Within vdW-DF-cx, W substituting for Nb in SbNbS4 (P-6m2) (1 in 4) (remark: doubtful: it includes the strain energy of another functional's geometry) is found to have a substitution energy of 1.12 eV.

A Si substitutional on P (Si$_{P}$) in CuAu-ordered Ga$_2$PAs (P-4m2) (1/8 substitution) was studied in DFT-PBEsol, where its substitution energy equals 1.42 eV.

Within DFT-PBE, a F substitutional on O (F$_{O}$) (3-fold site) in SnSiO$_4$ (Cmmm) (1/16 substitution) (remark: doubtful: it includes the strain energy of another functional's geometry) is found to have a substitution energy of 1.27 eV.

Within revTPSS, a Ta substitutional on Zr (Ta$_{Zr}$) in cubic Laves phase ZrMo$_2$ (1/8 substitution) (remark: doubtful: it includes the strain energy of another functional's geometry) is found to have a substitution energy of 0.55 eV.

A Mg substitutional on Al (Mg$_{Al}$) (site 2 of 6) in Al$_3$PAs$_2$ (Cm) (1/18 substitution) was studied in DFT-r2SCAN, where its substitution energy equals 1.07 eV.

Mg substituting for Si (site 2 of 3) in SiSn (Imm2) (1 in 15) was studied in DFT-PBEsol (remark: doubtful: it relaxed to a cell whose proportions differ from the given one's by over 8%), where its substitution energy equals 0.57 eV.

A Sb substitutional on Mg (Sb$_{Mg}$) in MgCdTe$_2$ (magnesium cadmium telluride) (P3m1) (1/9 substitution) was studied in MACE-MPA-0+D3(BJ) (machine-learned potential), where its substitution energy equals 2.90 eV.

Within DFT-PBEsol, Pb substituting for In (site 1 of 2) in In2Ga3As5 (Cm) (1 in 6) (remark: doubtful) is found to have a substitution energy of 1.12 eV.

An Ag substitutional on Ca (Ag$_{Ca}$) in anhydrite (calcium sulfate) (Cmcm) (1/8 substitution) was studied in DFT-PBEsol, where its substitution energy equals 8.62 eV.

S substituting for Se in rock-salt PbSe (Fm-3m) (1 in 16) was studied in r2SCAN+rVV10, where its substitution energy equals -0.04 eV.

An Y substitutional on Zr (Y$_{Zr}$) in tetragonal zirconia (1/8 substitution) was studied in PET-OMAD-S (machine-learned potential), where its substitution energy equals 1.77 eV.

A Zn substitutional on In (Zn$_{In}$) (next to 3 As and 1 P) in InGaPAs (P3m1) (1/8 substitution) was studied in DFT-PBE (remark: doubtful: it includes the strain energy of another functional's geometry), where its substitution energy equals 0.02 eV.